DFT results

HfTiN2 in Pmmn, (010) surface, 6.6 Å film by DFT (r2SCAN) → density of states within about 0.2 eV of the Fermi energy 0.367 states/eV per atom
Cu₂PtRh in R3m, (11-20) face, 6.6 Å thick by DFT (PBEsol) (remark: doubtful) → density of states within about 0.2 eV of the Fermi energy 1.292 states/eV per atom
Ir₂UGe₂ in P4/nmm, (100) face, 8.3 Å thick by hybrid DFT (HSE06) (remark: not the ground state) → density of states within about 0.2 eV of the Fermi energy 0.359 states/eV per atom, spin polarisation near the Fermi level 1.97 %
RuSc₆P₂ in P-62m, (10-10) face, 18.5 Å thick by HSEsol+SOC → density of states within about 0.2 eV of the Fermi energy 0.657 states/eV per atom
CuTiGe in P63mc by DFT (PBEsol) → density of states within about 0.2 eV of the Fermi energy 0.462 states/eV per atom, Voigt–Reuss–Hill shear modulus 82.28 GPa, polycrystalline Young's modulus (Hill) 207.7 GPa, elastic tensor component C11 280.9 GPa, elastic tensor component C12 110.4 GPa, elastic tensor component C13 89.64 GPa
CaLaCo4Ge4 in P4/mmm by DFT (r2SCAN) → density of states within about 0.2 eV of the Fermi energy 0.600 states/eV per atom
PtPd₂Ge₂ in Cmc2₁, (010) face, 20.4 Å thick by DFT (r2SCAN) → density of states within about 0.2 eV of the Fermi energy 0.283 states/eV per atom
TiWTa₂C₄ in I-4m2, (100) face, 4.4 Å thick by hybrid DFT (HSE06) (remark: doubtful) → density of states within about 0.2 eV of the Fermi energy 0.241 states/eV per atom
SnNi, (11-20)-oriented film, thickness of about 14 Å, with substitution of the outermost Sn by Al by DFT (PBEsol) (remark: doubtful) → density of states within about 0.2 eV of the Fermi energy 0.466 states/eV per atom
AlPt₂MgBa in I-4m2 by rVV10 → density of states within about 0.2 eV of the Fermi energy 0.453 states/eV per atom
NbTi2SnS8 in C2, sheet, 1 layer by DFT (r2SCAN) → density of states within about 0.2 eV of the Fermi energy 0.358 states/eV per atom
SnPd₂Y in P6₃/mmc, (10-10) face, 3.9 Å thick by hybrid DFT (HSE06) (remark: doubtful) → density of states within about 0.2 eV of the Fermi energy 0.404 states/eV per atom
Al₂B₃As₃Sb₂ in Imm2, (010) face, 3.7 Å thick by DFT (PBEsol) (remark: doubtful: the cells may differ in a second way, such as a distortion that only some of them made, so their differences needn't come from the stated change) → density of states within about 0.2 eV of the Fermi energy 0.276 states/eV per atom
Al₂Nb₂Ti₃ in R-3m, (0001) face, 13.3 Å thick by GAM → density of states within about 0.2 eV of the Fermi energy 1.232 states/eV per atom
SnSc₃O in P4/mbm, (100) face, 9.2 Å thick by optB88-vdW → density of states within about 0.2 eV of the Fermi energy 1.239 states/eV per atom
MoW₂TaN₄ in P-6m2 by HSEsol+SOC → density of states within about 0.2 eV of the Fermi energy 0.284 states/eV per atom